Simulation summary

With PBEsol + Boltzmann transport with a constant mean free path, we obtain for Ti2Rh6B (Fm-3m) (r2SCAN structure) (remark: the same calculation in r2SCAN missed its lab check) a n_H(295 K) from the magnitude of the mean Hall coefficient of 32.7 ×10²² cm⁻³ and a ratio of Hall mobility to mean free path (in nm) at 295 K of 0.176 cm²/(V s). With ωB97M-V/SMD//B3LYP-D4, we obtain for the aqueous cleavage of the Si-C bond of Si(OH)3-CH2SiH3 (a cluster model of SiC or SiCO) by OH⁻ (1 further explicit water, etchant at 1 mol/L, associative path) (remark: this method missed its lab check; with so few waters the separated reactants lie too high, so the etchant seems too reactive) an electronic part (gas phase) of the Gibbs activation barrier at 25 °C of 44.2 kJ/mol, an implicit solvation contribution to the free energy barrier at 25 °C of 52.8 kJ/mol, a contribution of the zero-point energy change to the free energy of activation at 25 °C of -7.6 kJ/mol, a thermal correction to ΔH‡ at 25 °C (ZPE not included) of 1.0 kJ/mol and an entropic component of the activation free energy (−TΔS, 25 °C) of -2.4 kJ/mol. Calculations on the gas-phase dissociative electron attachment e⁻ + MoFCl2 → MoCl2⁻ + F with CCSD(T)//ωB97X-D3(BJ) (remark: not checked against measurements) yield a 0 K thermochemical limit for the reaction of 2.76 eV. With PBEsol, we obtain for the Zr vacancy on Si/Zr-terminated C49 ZrSi2(001) (ideal cut) (remark: not checked against measurements; its lowest form is Si vacancy plus Si on Zr's site; a lower form of the defect may exist; this ideal face wouldn't be stable in equilibrium) an effective formation energy, measured from the perfectly stoichiometric bulk crystal at 300 °C of 0.68 eV. With r²SCAN+rVV10, we obtain for a C atom (in CH3O; bonded to 3 H and O) of reacted MeOH (split into CH3O (on Mo) and H (on Mo)) on clean Mo(110) (coverage 0.89 per nm²) (remark: other products may be lower) a d(C–H) of 1.09 angstrom, a d(C–O) of 1.44 angstrom and a vertical distance above the highest heavy atom of the adsorbate-free surface of 2.9 angstrom. With r²SCAN+rVV10//rev-vdW-DF2, we obtain for the reaction SiBrN(CH3)2* → SiN(CH3)2* + Br* on Si-terminated hexagonal MoSi2(10-11) (remark: the same calculation in rev-vdW-DF2 missed its lab check) a forward activation barrier from the adsorbed reactant of 0.58 eV. With ωB97M-V//PBE0-D3(BJ), we obtain for the gas-phase reaction Pd(acac)2 + HF → PdF(acac) + Hacac (acac: acetylacetonato) (remark: not checked against measurements; the saddle lies below the separated products; the barrier from the reactants' complex may be much higher) a one-step barrier height in enthalpy at 298 K with respect to the free reactants of 61.8 kJ/mol, a one-step Gibbs free energy barrier at 298 K and 1 bar relative to the separated reactants of 99 kJ/mol, a one-step Gibbs free energy barrier at 500 K and 1 bar relative to the separated reactants of 126 kJ/mol and a one-step Gibbs free energy barrier at 700 K and 1 bar relative to the separated reactants of 154 kJ/mol. With LDA, we obtain for wurtzite AlN co-doped with Mg (16.7% of cation sites) and Hf (16.7% of cation sites) ((0001) film at 0% biaxial strain, one quasi-random Al32Mg8Hf8N48 cell, single domain) (remark: the same calculation in r2SCAN+rVV10 missed its lab check) a d33,f (clamped film, out-of-plane) of 11.96 pm/V. With r²SCAN+rVV10//rev-vdW-DF2, we obtain for the reaction CH3NH* → CH3N* + H* on Al/Ir-terminated IrAl(110) (remark: the same calculation in rev-vdW-DF2 missed its lab check) a forward activation barrier from the adsorbed reactant of 0.88 eV. Calculations on a Ge dangling bond bonded to two Si atoms and one Ge atom near the interface between SiO2 and fully relaxed Si0.25Ge0.75(001) (1.4 Å into the Si0.25Ge0.75 from interface 1, total charge 0, reaction: Ge• + H2 → Ge-H + H) with r²SCAN (remark: one path at one site in one model; the released atom ends up bonded, not free; the same calculation in HSE06 missed its lab check) yield an E_IS − E(DB⁰) − E(H2, gas) of 0.14 eV, an E_TS relative to neutral DB + H2(g) of 1.50 eV, an energy of the final state with respect to the neutral dangling bond plus free H2 of 0.37 eV and an E(separated products) − E(separated reactants) of 1.57 eV. Calculations on the recoil ejection of F from the surface of Cl-terminated Si(100)-(2×1) (initially one Cl per dimer atom) with 6.8 Cl atoms per nm² replaced by F (kick along the outward normal to the F atom, which has 1 F-Si bond to the surface and is outermost, 1.18 nm² cell at 0 K) with r²SCAN (remark: Bader's method divides the host's own bonds unreliably) yield a mean Bader charge on the bonded Si neighbors before the kick of 0.82 e. Calculations on a C atom (in a molecule with no bond to the surface; bonded to H, C and N; one of 2 alike) of intact adsorbed imidazole on amorphous SiO2 surface at a coverage of 4.1 OH per nm² (coverage 0.69 per nm²) with HSE06 ΔSCF on r²SCAN+rVV10 geometries (remark: not checked against measurements; one small patch, and a learned potential made the glass; the surface is metastable, as it has a lower form) yield a core-level C 1s binding-energy shift (relative to C bonded to H, C and N in gaseous imidazole, 1.37 and 1.37 Å from its heavy neighbours) of -0.08 eV.